DFT results

| crystal | case | method | remark | mean nearest-neighbor distance of S [Å] | displacement of S from the lattice site [Å] | mean nearest-neighbor distance of the replaced atom in the undoped host [Å] |
|---|---|---|---|---|---|---|
| Fd-3m Si with [S_Si] = 1.5×10²¹ cm⁻³ (3.12% of lattice sites) | ordered neutral dopants, r2SCAN lattice parameters of the pristine host, site symmetry -43m | DFT-r2SCAN | not checked against measurements | 2.458 | 0.00 | 2.357 |